First-principles data

Formula, Symmetry, Case, Theory, Result, measured
Pb2CoVO5, Pnma, -, r²SCAN+U, crystallographic density Dx 8.38 g/cm^3, -
rhombohedral RbTlO2 (rubidium thallium oxide), "R-3m, No. 166", -, r2SCAN, crystallographic density Dx 7.94 g/cm^3; decomposition energy (negative if stable) -65 meV/atom; atomization energy per atom 3.25 eV atom⁻¹, -
orthorhombic SrCuCrF7 (strontium copper chromium fluoride), "Imma, No. 74", -, r2SCAN, magnetic moment 0.00 Bohr magnetons per atom, -
tetragonal K2MoO3F, "I4mm, No. 107", -, r2SCAN, V/N 14.8 Å³/atom, -
tetragonal Hf2Al intermetallic, "I4/mcm, No. 140", -, r2SCAN, crystallographic density Dx 10.50 g/cm^3; decomposition energy (negative if stable) 37 meV/atom; atomization energy per atom 5.75 eV atom⁻¹; D(EF) 0.87 per eV per atom, density = 10.283 g/cm³ (X-ray)
monoclinic LuPaIr2 intermetallic, "C2/m, No. 12", -, PBEsol, V/N 20.2 Å³/atom, -
monoclinic K35F39 (potassium fluoride), "P2/m, No. 10", -, HSE06, theoretical band gap 3.24 eV, -
tetragonal MnNbO4 (manganese niobium oxide), "I41md, No. 109", -, r²SCAN+rVV10, magnetic moment 0.67 Bohr magnetons per atom, -
AgReO4, I41/a, -, HSE06, E_form -1.25 eV atom⁻¹, formation enthalpy = -176 kcal/mol (298 K)
La2MnFeO6, P21/c, -, r²SCAN+U, E_form -2.91 eV atom⁻¹, -
orthorhombic Na2CdS2 (sodium cadmium sulfide), "Pbcn, No. 60", temperature: 800, "PET-MAD, by classical dynamics at 300 K", coefficient of linear thermal expansion (CLTE) at 300 K from MD simulations using a universal machine-learning potential 21.4 ppm/K, -
triclinic Ni5I2O12, "P1, No. 1", -, r²SCAN+rVV10, E_form -0.80 eV atom⁻¹, -